{"formula": "(Mg, Mo)-codoped t-HfO2 (P42/nmc) with dopants on 6.25% and 6.25% of cation sites, respectively", "case": "fully relaxed, single Hf28Mg2Mo2O64 SQS", "xc": "r²SCAN+rVV10", "remark": "the tetragonal cell is distorted, and is tetragonal only on average", "effective coordination number of Mg": 5.9, "mean bond length of Mg [Å]": 2.150, "effective coordination number of Hf": 6.7, "mean bond length of Hf [Å]": 2.132, "effective coordination number of Mo": 4.5, "mean bond length of Mo [Å]": 1.840}
{"formula": "magnesium-doped Hf0.5Zr0.5O2, antipolar orthorhombic phase (Pbca), 3.12% of cation sites doped, 1.56% of oxygen sites vacant as compensation", "case": "film constrained in plane to the (001) net of the polar phase, biaxially strained by +3%, own lowest-energy orientation, alloy modeled by one Zr16Hf15MgO63 SQS", "xc": "r²SCAN+rVV10", "effective coordination number of Mg": 5.7, "mean bond length of Mg [Å]": 2.162, "effective coordination number of Hf": 6.7, "mean bond length of Hf [Å]": 2.146, "effective coordination number of Zr": 6.7, "mean bond length of Zr [Å]": 2.166}
{"formula": "tetragonal (P42/nmc) phase of Hf0.75Zr0.25O2 doped with Mg on 6.25% of cation sites, with 3.12% of the O sites vacant for charge compensation", "case": "fully relaxed, single Hf23Zr7Mg2O62 SQS", "xc": "r²SCAN+rVV10", "remark": "the tetragonal cell is distorted, and is tetragonal only on average", "effective coordination number of Mg": 5.0, "mean bond length of Mg [Å]": 2.052, "effective coordination number of Hf": 6.6, "mean bond length of Hf [Å]": 2.127, "effective coordination number of Zr": 7.0, "mean bond length of Zr [Å]": 2.166}